DFT results

r2SCAN meta-GGA run on cubic BP, C at the B position (C_B), charge +1 finished: off-centre shift of carbon relative to the lattice site = 0.00 Å
r2SCAN meta-GGA run on wurtzite BeO (P6_3mc, hexagonal), C at the Be position (C_Be), charge -4, C relaxed off the site, like an interstitial beside a vacancy finished: off-centre shift of carbon relative to the lattice site = 1.72 Å
r2SCAN meta-GGA run on GaSb-I, C at the Ga position (C_Ga), charge +1 finished: off-centre shift of carbon relative to the lattice site = 0.00 Å
r2SCAN meta-GGA run on diamond-cubic Ge (Fd-3m), C on Ge's site, neutral finished: off-centre shift of carbon relative to the lattice site = 0.01 Å
r2SCAN meta-GGA run on rutile SnO2 (P4_2/mnm, tetragonal), C at the O position (C_O), charge +4, C relaxed off the site, like an interstitial beside a vacancy finished: off-centre shift of carbon relative to the lattice site = 2.97 Å
r2SCAN meta-GGA run on alpha-Al2O3, C at the O position (C_O), charge -1, 1 unpaired electron finished: off-centre shift of carbon relative to the lattice site = 0.02 Å